Computed values

[DFT-r2SCAN] FeN3Sr3 in P63/m, no. 176: E_form = -0.81 eV atom⁻¹